Simulation summary

bare Si(100) in the p(2×2) buckled-dimer reconstruction, surface Si atom (bonded to 3 Si, and to F of the adsorbate; 0.4 Å below the adsorbate-free surface's top heavy atom) beside intact adsorbed TaF5, surface coverage 0.85 nm⁻² / HSE06 ΔSCF on r2SCAN+rVV10 geometries (remark: its lab check passed, but had no case like this; partly dissociated, with a bond stretched by over 18%) / Si 2p3/2 core-level binding energy (CLBE, from the surface's pre-adsorption vacuum level, aligned to one measured peak) 105.42 eV / binding energy offset of the silicon 2p3/2 photoemission peak from the substrate's own peak 1.13 eV
Al_Ga near the a-Al₂O₃/a-InGaZnO₄ interface, within non-crystalline InGaZnO₄, 0.4 Å from interface no. 1 / r2SCAN (remark: one site in one model; shallow levels aren't counted) / charge state stable throughout the band gap of amorphous InGaZnO₄ 0.00 e
amorphous SiO₂ surface with an OH density of 4.1 nm⁻², reaction O-H* + (O)2SiHCl* → (O)3SiH* + HCl (later ligand exchange; following O-H* + SiHCl3 → O-SiHCl2* + HCl and then O-H* + O-SiHCl2* → (O)2SiHCl* + HCl; the grafted Si is bonded to two O of the surface), 1.45 nm² surface cell / ωB97M-V//r2SCAN+rVV10 with a CCSD(T) cluster correction (remark: not checked against measurements; may be largely strain; one patch of a glass that a learned potential made) / reaction energy including product desorption 1.87 eV / reaction energy with products still adsorbed 1.68 eV / desorption energy E_des (gaseous product) 0.19 eV
dangling bond of C3≡Si• type near the SiO₂ interface with both polar faces of 4H-SiC (model 3), 0.6 Å into the 4H-SiC from interface 1, the Si face, (0001), of 4H-SiC against SiO2, total charge +1, reaction: Si-H → bare Si + H in a nearby bond / r2SCAN + harmonic transition-state theory (remark: one path at one site in one model; the bonds that change differ from those named; only H's modes are counted; no tunnelling; the same calculation in HSE06 missed its lab check) / hydrogen-to-deuterium isotope effect on the backward reaction rate at 125 °C 3.3 / hydrogen-to-deuterium isotope effect on the backward reaction rate at 400 °C 2.1
a free-standing (100) film of 8 cation layers cut from rutile (P42/mnm) SnO2, bare / one-shot HSE06 on r2SCAN+rVV10 orbitals and geometries (remark: not checked against measurements) / specific surface energy (mean of both faces) 1.34 J m⁻² / formation energy from the bulk rutile polymorph (P42/mnm) 318.1 meV per cation
H-terminated Si₀.₅Ge₀.₅(100)-(2×1) with one H per dimer atom, etch step (*Ge)(*GeH)(*Si)SiF + HF(g) + H2O(g) → (*GeH)(*Si)SiF2 + *GeH + H2O(g) (HF breaking the Si-Ge back bond, with H2O as the proton's relay), target Si bound before the step to F at 1.61 Å, another Si at 2.36 Å and two Ge neighbours at 2.39 and 2.46 Å, 2.39 Å bond severed, in-plane cell area 1.22 nm² / r2SCAN+rVV10 (remark: one random arrangement of the alloy) / dipole moment change Δμz per cell (z pointing out of the surface, after minus before the step, any volatile product removed) -0.10 e Å
CsHgBr₃ (cesium mercury bromide) (Pm3̄m), r²SCAN geometry / r2SCAN + SOC + Boltzmann transport with a constant relaxation time (remark: the same calculation in r2SCAN missed its lab check on Hall coefficients for a constant mean free path; without dispersion, so weakly bound layers or chains may lie too far apart; the mean Hall coefficient's sign depends on the scattering that is assumed) / initial slope dρ_H/dB of the ordinary Hall resistivity at 295 K (negative if electron-like) -133 ×10⁻¹⁰ m³/C
gallium nitride (GaN) (P6₃mc), a-type threading dislocation, Burgers vector 1/3⟨11-20⟩, line along [0001], glide plane (1-100), core structure: 8 ring, dipole array with cores 18 Å apart / dielectric-dependent r2SCAN hybrid on r2SCAN geometries (remark: the same calculation in r2SCAN missed its lab check) / core energy relative to the lowest-energy core structure in r2SCAN 0.128 eV/Å
monoclinic hafnium oxide (P2₁/c), substitutional Ru on the Hf site, charge +1, spin 3/2, about C1 symmetry, nucleus: O with 1 Ru at 2.06 Å and 3 Hf at 2.18 to 2.31 Å, 2.06 Å from the atom with the most spin / HSE06 / smallest-magnitude principal value of the ¹⁷O hyperfine tensor 0.95 MHz / ¹⁷O HFC principal value Aii (second largest in magnitude) -5.33 MHz / ¹⁷O principal hyperfine coupling constant (largest in magnitude) -9.20 MHz / core spin-polarisation contribution to A_iso(¹⁷O) 2.99 MHz
the gas-phase ion-pair formation e⁻ + GeH2I2 → GeHI2⁺ + H⁻ + e⁻ / CCSD(T)//ωB97X-D3(BJ) (remark: not checked against measurements) / thermodynamic threshold energy at 0 K 10.10 eV
bare GaAs(111)B surface in its (2×2) phase, neutral Si atom on Ga's site, 1.66 nm² surface cell / r2SCAN+rVV10 (remark: this method missed its lab check; its electronic state is in doubt) / segregation energy, 6th atomic layer → 2nd atomic layer (negative = favourable) -0.41 eV
amorphous InGaZnO4 of low density (5.53 g/cm³), 11 O atoms (those within 4 Å of the defect) at an O vacancy (charge +2; the missing O was bonded to 3 Ga and 1 Zn; nearest metals Ga at 2.1 Å, Zn at 2.3 Å, Ga at 2.4 Å, Ga at 2.4 Å and Ga at 3.1 Å) / r2SCAN (remark: not checked against measurements; a learned potential made the glass; without the cell's charged background, about 0.2 eV higher per unit of positive charge) / average O 1s XPS binding-energy shift (initial-state approximation, referenced to the same atoms without the defect) 0.54 eV
gallium arsenide (GaAs), Ga vacancy adjacent to H in an interstitial position, charge -1, spin 1/2, about Cs symmetry, nucleus: Ga with 4 As at 2.43 to 2.48 Å, 2.43 Å from the atom with the most spin, mean of 2 alike / PBEsol on HSE06 geometries (remark: probably depends on the cell's size) / atomic spin population (Voronoi partitioning) 0.008 electrons
monoclinic ZrO2 (P21/c), interstitial Ge, in the lowest form on its migration path / PBEsol (remark: a rival form or path lies close; not checked against measurements) / Ω_rel for q = +4 with EF at the valence-band maximum 8.6 Å³ / relaxation volume ΔV_rel of the +4 charge state, Fermi energy at the conduction band edge 12.4 Å³
loss of O⁻ from GeOCl₂ on gas-phase electron attachment to leave neutral GeCl₂ / B2GP-PLYP-D3(BJ)//ωB97X-D3(BJ) (remark: not checked against measurements) / thermodynamic threshold energy at 0 K 1.97 eV
amorphous In-Ga-Zn oxide (In:Ga:Zn = 1:3:6), Ga atom (bonded to 4 O; 3.73 Å from the defect) at interstitial H (charge -1; as a hydroxyl; nearest metals Zn at 2.5 Å, Ga at 2.5 Å, In at 2.6 Å, Zn at 2.6 Å and Zn at 2.9 Å) / r2SCAN (remark: such values missed their lab check; a learned potential made the glass; metals trap two of the electrons, and in HSE06 such forms are almost never as stable as charge +1; includes a lasting rearrangement of the glass) / ⁷¹Ga quadrupolar coupling constant C_Q -15.2 MHz / η (EFG) 0.69
reaction Rh(acac)(cod)* → Rh(cod)* + acac* on Rh(111) precovered with 5.1 H per nm², 1.57 nm² cell, acac: acetylacetonate, cod: 1,5-cyclooctadiene / RPBE//rev-vdW-DF2 (remark: DFT didn't follow the whole path; an earlier saddle may be higher; the clean surface's value is doubtful) / change in transition-state energy from the clean surface, with both energies relative to the gas 0.30 eV
near-interface O vacancy in Si₄O₅N₂/Si(001), depth 0.3 Å in a-Si₄O₅N₂ from interface 1, site with 2 Si bonds, Fermi level at the Si valence-band maximum, referenced to O₂ molecules / HISS (remark: one site in one model; not checked against measurements) / defect formation energy in charge state 0 5.08 eV
antipolar orthorhombic Pbca ZrO₂ with cation fractions of 6.25% indium and 6.25% tantalum, fully relaxed, single Zr₂₈In₂Ta₂O₆₄ SQS / r2SCAN+rVV10 / effective coordination number (ECN) of In 6.8 / average length of bonds to In 2.208 Å / effective coordination number (ECN) of Zr 6.8 / average length of bonds to Zr 2.148 Å / effective coordination number (ECN) of Ta 6.8 / average length of bonds to Ta 2.052 Å
gas-phase dissociative electron attachment e⁻ + Ta(NtBu)H2 → TaH2⁻ + NtBu / CCSD(T)//ωB97X-D3(BJ) (remark: not checked against measurements; a ground state's spin is unsure) / thermodynamic threshold energy at 0 K 5.54 eV
scandium trialuminide (Al₃Sc) (Pm3̄m), off-center H on the Al site / PBEsol + defect scattering theory (remark: not checked against measurements) / residual resistivity increase per at.% of defects, dilute limit 9.67 μΩ cm per at.%
amorphous silicon oxycarbide with 9% C and no H (modelled as Si42C10O64), one Xe atom, at one cell's bottleneck, in a ring of 7 Si and 7 O atoms, centred 2.31 Å from the nearest atom of the undisturbed glass, closest contact Xe to O 2.70 Å / r2SCAN+rVV10 (remark: not checked against measurements; the glass is a bond-switching model) / activation energy of permeability (peak of the lowest-barrier path across the glass, gas-phase reference) 2.65 eV / percolation barrier for diffusion through the glass, measured from the deepest site 3.07 eV / ZPVE contribution to the permeation energy barrier 0.02 eV
vitreous Si₄O₅N₂, reaction Si-O + H2O → Si-OH + H-O of one molecule with one Si-O bond, single typical site: bond length 1.62 Å, Si under attack with 3 O and 1 N neighbors, departing O with 2 Si neighbors and a bond angle of 124° / transition-state theory on r2SCAN+rVV10 (remark: not checked against measurements; a learned potential made the glass; rough, as the saddle's unstable mode wasn't resolved; the attacked bond doesn't fully break; a higher saddle may lie on the way; no tunnelling or back reaction) / log10 of the attempt frequency in s⁻¹ at 900 °C, including the zero-point energy factor 11.8
gaseous Mg(CF3)2, name: bis(trifluoromethyl)magnesium / ωB97M-V//ωB97X-D3(BJ) / Mg 3s character of the excess-electron orbital in the relaxed anion 54 % / C 2s character of the excess-electron orbital in the relaxed anion 10 % / C 2p character of the excess-electron orbital in the relaxed anion 7 % / share of the attached electron's orbital in the relaxed anion not accounted for by the isolated atoms' occupied shells 27 % / r.m.s. radius of the attached electron's orbital in the geometry-optimised anion 2.2 Å
Pt(111)/wz-Al₀.₆₇Sc₀.₃₃N(0001)/Pt(111) heterostructure under short-circuit conditions, 8 cation planes thick, ordered alloy with zigzag chains of the rarer cation, fcc Pt strained to fit the film, abrupt single-domain model, with 2/3 N added for each outermost cation at its top interface, polarized away from the top interface / PBEsol on r2SCAN+rVV10 geometries (remark: not checked against measurements; an electrode reconstructed; includes any change in the interface's reconstruction) / energy relative to the stoichiometric interface (N₂ reference at 0 K, uncorrected) 1.05 eV per N added
CoCp(CO)2 adsorbed on bare Ge(100), with buckled dimers (p(2×2)), molecular adsorbate, areal density 0.78 nm⁻² / r2SCAN+rVV10 (remark: this method missed its lab check) / adsorption energy E_ads (negative = exothermic) -1.32 eV
Ru (0001), bare, (ethylcyclopentadienyl)(pyrrolyl)ruthenium adsorbed on a full inhibitor layer of butanethiol (bound by BuSH → C4H9S* + ½ H2; 5.7 per nm²), less one molecule per cell,, 1.57 nm² supercell / r2SCAN+rVV10 (remark: not checked against measurements) / E_ads of the molecule (negative = bound) -0.64 eV
intermetallic RuTi (Pm3̄m), Al diffusing by the vacancy mechanism, substituting for Ti, as a complex with a vacant Ti site / r2SCAN (remark: not checked against measurements) / Eb(solute–vacancy), with Eb > 0 for attraction -0.15 eV
the reaction IrF2* + H* → IrF* + HF* on Si-terminated IrSi(011) (axes b < a < c) / optB88-vdW//rev-vdW-DF2 (remark: this method puts whole depositions too far uphill) / ΔE of reaction with adsorbates at infinite separation -0.50 eV
Al₀.₈₃Sc₀.₁₇N, layered hexagonal, buckling suppressed by constraint, La dopant on 2.08% of cation sites, fully relaxed, single Al₃₉Sc₈LaN₄₈ SQS / HSE06 on r2SCAN+rVV10 geometries (remark: not checked against measurements) / VBM relative to wurtzite, aligned at the anions 1.06 eV / ΔEc relative to wurtzite (anion-aligned) -0.17 eV
initially bare Cu(110), after adsorbing 8.4 Cl per nm², reaction Cl(g) → Cl(surface), 0.72 nm² cell / r2SCAN+rVV10 (remark: this method missed its lab check) / mean differential reaction energy over the range from zero to this coverage -3.64 eV
gas-phase dissociative electron attachment e⁻ + GeMe(OH)2 → Ge(OH)2 + CH3⁻ / ωB97M-V//ωB97X-D3(BJ) (remark: not checked against measurements) / thermodynamic threshold energy at 0 K 0.88 eV